DFT results

[r2SCAN] RbSrVO4 (Cmcm): theoretical Eg^dir = 4.14 eV
[r²SCAN, for the best-conducting or the mean polarisation] tantalum trisulfide (P2_1/m): lowest plasmon energy for the most conductive or the average polarisation = 2.92 eV